MnAu5 [Amm2] was studied in PET-OMat-S (machine-learned potential) (remark: not the ground state), where its formation energy per atom equals -0.03 eV per atom.
Within PBEsol+SOC, Ti₂Ir₆B [Fm-3m, #225] is found to have an electronic density of states near the Fermi level (within about 0.2 eV) of 0.368 states/eV per atom.
HfN [F-43m] was studied in GW (G0W0@PBE), where its electronic density of states near the Fermi level (within about 0.2 eV) equals 0.304 states/eV per atom.
Within rVV10, ZrTi₄O₁₀ [P-3m1, #164] is found to have a mean atomic volume of 12.4 A^3/atom.